gaseous Zr(MeCp)Me, name: methyl(methylcyclopentadienyl)zirconium by ωB97M-V//ωB97X-D3(BJ) (remark: not checked against measurements) => vertical ionization energy 5.70 eV, adiabatic ionization energy 5.60 eV, vertical electron affinity 0.24 eV
gaseous ZrCl4(OMe2), name: tetrachloro(dimethyl ether)zirconium by B2GP-PLYP-D3(BJ)//ωB97X-D3(BJ) (remark: not checked against measurements) => vertical ionization energy 10.91 eV, adiabatic ionization energy 9.76 eV, vertical electron affinity 0.72 eV, adiabatic electron affinity 1.16 eV, anion vertical detachment energy 1.50 eV
gaseous NbF5(PH3), name: pentafluoro(phosphine)niobium by B2GP-PLYP-D3(BJ)//ωB97X-D3(BJ) (remark: not checked against measurements) => vertical ionization energy 11.75 eV, vertical electron affinity 0.71 eV, adiabatic electron affinity 1.58 eV, anion vertical detachment energy 2.20 eV
gaseous BBr3(thf), name: tribromo(tetrahydrofuran)boron by B2GP-PLYP-D3(BJ)//ωB97X-D3(BJ) (remark: not checked against measurements) => vertical ionization energy 9.27 eV, adiabatic ionization energy 8.81 eV, adiabatic electron affinity (the anion is in loosely held pieces) 0.32 eV, anion vertical detachment energy (the anion is in loosely held pieces) 2.03 eV
gaseous Sc(SH)3, name: tris(sulfanyl)scandium by CCSD(T)//ωB97X-D3(BJ) (remark: not checked against measurements) => vertical ionization energy 10.10 eV, adiabatic ionization energy 9.16 eV, vertical electron affinity 1.18 eV, adiabatic electron affinity 1.47 eV, anion vertical detachment energy 1.71 eV
gaseous IrOF, name: fluorooxoiridium by ωB97M-V//ωB97X-D3(BJ) (remark: not checked against measurements) => vertical ionization energy 10.60 eV, adiabatic ionization energy 10.57 eV, vertical electron affinity 2.15 eV, adiabatic electron affinity 2.49 eV
gaseous GeCl2(C2H4), name: dichloro(ethylene)germanium by CCSD(T)//ωB97X-D3(BJ) (remark: not checked against measurements) => vertical ionization energy 9.71 eV, adiabatic ionization energy 8.95 eV, vertical electron affinity 0.43 eV, adiabatic electron affinity 1.36 eV, anion vertical detachment energy 2.49 eV
gaseous Te(NMe2)2, name: bis(dimethylamido)tellurium by B2GP-PLYP-D3(BJ)//ωB97X-D3(BJ) (remark: not checked against measurements) => vertical ionization energy 7.83 eV, adiabatic ionization energy 7.03 eV, adiabatic electron affinity 0.43 eV, anion vertical detachment energy 1.50 eV
gaseous pyrazole by PBE0-D3(BJ)//ωB97X-D3(BJ) => vertical ionization energy 9.44 eV, adiabatic ionization energy 9.17 eV
gaseous GeCl2(py), name: dichloro(pyridine)germanium by ωB97M-V//ωB97X-D3(BJ) (remark: not checked against measurements) => vertical ionization energy 8.78 eV, adiabatic ionization energy 8.07 eV, vertical electron affinity 0.55 eV, adiabatic electron affinity 1.07 eV, anion vertical detachment energy 1.42 eV
gaseous MoO(OEt), name: ethoxooxomolybdenum by r²SCAN-D4//ωB97X-D3(BJ) (remark: not checked against measurements) => vertical ionization energy 7.77 eV, adiabatic ionization energy 7.64 eV, vertical electron affinity 0.66 eV, adiabatic electron affinity 0.74 eV, anion vertical detachment energy 0.74 eV
gaseous Ge(vinyl)4, name: tetravinylgermane by B2GP-PLYP-D3(BJ)//ωB97X-D3(BJ) (remark: not checked against measurements) => vertical ionization energy 9.47 eV, adiabatic ionization energy (the cation is rearranged) 8.01 eV